compound & space group & functional & mean distance between the tungsten site and the 8 closest atoms [Å] \\
\hline
W$_9$Nb$_2$ & C2/m & r²SCAN & 2.763 \\